Computed values

r2SCAN predicts that a (11-20)-oriented surface of CdPbSTe (R3m) (8.4 Å thick film) has a calculated smallest direct gap of 1.944 eV. PBE gives N-site O (ON) (site 8 of 8) in ordered Ge0.5Si2.5N4 (Pm) (on 1 of 16 sublattice sites) an a-axis lattice constant of 7.804 Å, a lattice constant b of 2.952 Å, a c lattice constant of 7.801 Å, a mean dopant-site bond length (CN = 3) of 1.868 Å and a change in average atomic volume of 1.952 %. LDA predicts that a (010)-oriented surface of TiSi (Cmmm) (8.1 Å thick film) has a density of states N(E) averaged over approximately EF ± 0.2 eV of 0.836 states/eV per atom. WC gives Ni-site Fe (FeNi) in LuNi2B2C (I4/mmm) (25% Fe doping) a density of states N(E) averaged over approximately EF ± 0.4 eV of 0.282 states/eV per atom. PBEsol gives neutral antisite Sn on the Ge sublattice (SnGe) in ordered Sn0.125Si0.375Ge0.5 (P-43m) (relative to the pure elements, supercell of 32 atoms) (remark: doubtful: it includes the strain energy of another functional's geometry) an E_f of 0.52 eV. PBE0+D3(BJ) predicts that In2Ga8As5Sb5 (P1) (remark: doubtful: the step to a band edge, which was taken from another method's bands, may not hold here) has a calculated max. energy gap near EF of 0.838 eV and a calculated HOMO-LUMO energy gap ΔEHL of 0.838 eV. PBE+D4 gives a (11-20)-oriented surface of AgCuAl2O4 (P-6m2) (7.3 Å thick film) a calculated energy gap of 1.02 eV. PBEsol predicts that YSc2GaAlN5 (Cm) has a density ρ of 5.186 g cm⁻³, a mean NN distance of 2.104 Å, an a-axis lattice constant of 10.31 Å, a lattice constant b of 3.119 Å, a c lattice constant of 7.728 Å and a conventional-cell β of 117.1 deg. PBE+D3(BJ) gives a sheet of AuCuO4F2 (C2) (1L) a cleaving energy of 0.25 J/m2. LDA gives a (001)-oriented surface of GeSi2 (C2/m) (H-terminated 13.5 Å slab) a valence band maximum below the vacuum level of 4.27 eV. RPBE gives Rb2CdHgF6 (Fm-3m) a conduction-band effective mass of 0.42 m_e. LDA predicts that a (100)-oriented surface of TiPtSiGe (Pmn21) (5.5 Å thick film) has a density of states N(E) averaged over approximately EF ± 0.2 eV of 0.845 states/eV per atom. HSE06@PBE predicts that neutral antisite Si on the C sublattice (SiC) (next to 1 Hf and 3 Si) in HfSiC2 (P63mc) (periodic cell with 32 atoms) has a calculated max. energy gap near EF of 1.363 eV and a calculated HOMO-LUMO energy gap ΔEHL of 1.363 eV. PBE predicts that the (001) surface of galena (PbS) (Fm-3m) (17.7 Å film) has an E_surf of 0.17 J/m2. revPBE gives a neutral native Al interstitial (Al_i) in AuAlC2N4 (C2/m) (periodic cell with 24 atoms) (remark: doubtful) a total spin magnetic moment of the cell of 0.000 Bohr magnetons and a max. atomic spin moment ms of 0.000 Bohr magnetons. LDA gives the (100) surface of PtCu (C2/m) (10.6 Å film) (remark: doubtful: it includes the strain energy of another functional's geometry) an E_surf of 2.67 J/m2. PBE predicts that ordered Hg0.5Cd0.5Se (P3m1) has an atomic volume of 30.4 Å3/atom. PBEsol gives TiSnSi2O8 (Pm) an orientationally averaged effective hole mass (harmonic average) of 1.587 m_e. CHGNet 0.3.0 (machine-learned potential) gives a (11-20)-oriented surface of Al3As2Sb (P3m1) (10.3 Å thick film) an E_surf of 0.36 J/m2. rev-vdW-DF2 predicts that a sheet of CdI2-type FeBr2 (P-3m1) (1L) has an electron work function of 5.41 eV. HSE06 gives a (10-10)-oriented surface of HfSiO4 (P63mc) (5.1 Å thick film) an electron affinity χ of 2.71 eV. PBE predicts that LiCuInGaO4 (P3m1) has a density ρ of 5.228 g cm⁻³, a mean NN distance of 1.890 Å, an a-axis lattice constant of 3.183 Å, a c lattice constant of 11.55 Å, a mean bond length at the Cu site for 2-fold coordination of 1.857 Å and a mean bond length at the Li site for 2-fold coordination of 1.773 Å. AM05 predicts that the neutral Cd vacancy (VCd) in H2CdGeO4 (Pm) (relative to the pure elements, supercell of 32 atoms) (remark: doubtful: it includes the strain energy of another functional's geometry) has an E_f of 4.39 eV. When SrTiO3 (perovskite, Pm-3m) is measured, the electron affinity is 4.1 eV. rev-vdW-DF2 gives a (100)-oriented surface of tetragonal SrTiO3 (11.0 Å thick film) an electron affinity χ of 3.92 eV.